Calculated properties

When an H atom (neighbours Ga at 1.62 Å (which has 3 O), In at 2.14 Å (4 O); nearest O at 2.78 and 2.81 Å) at an O vacancy holding one H (charge 0; as H on metal; the missing O was bonded to 2 In and 1 Ga; nearest metals Ga at 1.7 Å, In at 2.3 Å, In at 3.3 Å, Ga at 3.5 Å and Zn at 3.7 Å) in amorphous InGaZnO₄ quenched at 270 K/ps is calculated with DFT-r2SCAN (remark: a learned potential made the glass; this form is never the stable one in HSE06), the s-projected atomic spin population (PAW sphere) is 0.004 electrons.

We ran DFT-PBEsol on a single In adatom on hydroxylated α-Al2O3(0001), with 15.3 bridging OH per nm² (unreacted with the surface) (remark: the same calculation in r2SCAN+rVV10 missed its lab check) and found that its adsorption energy relative to the isolated gas-phase atom (positive = exothermic) is 0.87 eV.

When the C-decorated C54 TiSi₂(001)/C54 TiSi₂(001) interface (6.8 C atoms nm⁻²) (listed from the bottom up, close-packed rows parallel, with a the shortest axis and c the longest) is calculated with DFT-r2SCAN (remark: this method missed its lab check; an idealized interface; a lower structure may exist), the W_sep (weakest cleavage plane) is 2.08 J/m².

When the gas-phase electron-impact dissociative ionization SnCl₄(PH₃) + e⁻ → PH₃⁺ + SnCl₄ + 2e⁻ is calculated with B2GP-PLYP-D3(BJ)//ωB97X-D3(BJ) (remark: not checked against measurements), the reaction threshold energy from thermochemistry at 0 K is 9.84 eV.

We ran RPBE//r2SCAN+rVV10 on the reaction H2O(g) → O(surface) + H2(g) on initially bare Al(111), after adsorbing 29.0 O per nm² (0.83 nm² cell) (remark: r2SCAN+rVV10 missed its lab check; a rebuilt layer, which a real surface needn't reach) and found that its cumulative average reaction energy up to this coverage, starting from zero is -1.93 eV.

We ran HISS on Mn substituting for Si (Mn_Si) in 4H-silicon carbide (on the quasi-cubic site of Si, net spin 3 μB at charge 0 and 4 μB at charge -1) (remark: this method missed its lab check) and found that its ε(0/-) − E_v is 1.61 eV and its E_c − ε(0/-) is 2.07 eV.

When a Fe interstitial defect (Feᵢ) in diamond cubic silicon in Fd3̄m (charge 0, spin 1, about Td symmetry, nucleus: Si with 4 Si at 2.34 to 2.36 Å, 4.74 Å from the atom with the most spin, mean of 4 alike) is calculated with DD-PBE0 on HSE06 geometries, the Voronoi spin population of the atom is 0.001 electrons.

When rutile TiO2 with 1 Mg for Ti and 1 O vacancy in 8 formula units (lowest arrangement found, (101) film clamped to the lattice of IrO2, space group P1) is calculated with r2SCAN+rVV10 (remark: not checked against measurements; for one orientation of the dopants), the average Mg bond length is 1.980 Å, the minimum Mg bond distance d_min is 1.963 Å, the effective co-ordination number of magnesium is 5, the maximum Mg displacement from the ideal position is 0.13 Å, the average Ti bond length is 1.925 Å and the minimum Ti bond distance d_min is 1.753 Å.

We ran r2SCAN ΔSCF on r2SCAN+rVV10 geometries on a C atom (in C2H5; bonded to 2 H and C, and to Si of the surface) of reacted ZnEt2 (split into C2H5Zn (on Co and Si) and C2H5 (on Si)) on bare CoSi₂(111) slab whose topmost trilayer is Si–Co–Si (coverage 0.91 per nm²) (remark: its lab check passed, but had no case like this; other products may be lower) and found that its binding energy E_b of the carbon 1s level with respect to the Fermi energy after calibration to one experimental line is 283.25 eV.

When a superlattice of alternating (100) layers of anatase TiO₂ and HfO₂ (1 and 1 cation planes in turn, stress-free, space group P21/m, the ideal anatase cell's axes, single domain at 0 K and fixed strain) is calculated with r2SCAN+rVV10 with PBEsol's Born charges and ε∞ (remark: this method missed its lab check), the isotropic average of the static dielectric tensor is 28.5, the static dielectric constant perpendicular to the layers is 22.5, the zero-frequency relative permittivity along a is 22.7, the total (electronic + ionic) dielectric constant along b is 46.0 and the total (ionic + electronic) dielectric constant in the c direction is 16.9.

When one Cu adatom on Cu(111) with substitutional Ta at x = 0.25 in the first atomic layer is calculated with transition-state theory on PBEsol with r2SCAN+rVV10's prefactor (remark: not checked against measurements; the added element's arrangement is assumed; the prefactor is assumed, and may be tenfold off), the exchange frequency per pathway with a surface atom at 25 °C is 81000 s⁻¹, the exchange frequency per pathway with a surface atom at 100 °C is 2.7e+06 s⁻¹, the exchange frequency per pathway with a surface atom at 250 °C is 1.5e+08 s⁻¹ and the exchange frequency per pathway with a surface atom at 400 °C is 1.4e+09 s⁻¹.

We ran r2SCAN ΔSCF on an O atom (neighbours Ga at 1.83 Å (which has 4 O), In at 2.07 Å (5 O), In at 2.19 Å (6 O)) in amorphous In-Ga-Zn oxide (In:Ga:Zn = 5:1:6) (defect-free, quenched sample 2) (remark: not checked against measurements; a learned potential made the glass) and found that its O 1s chemical shift in binding energy, referenced to the average of all O sites in the defect-free film is -0.07 eV.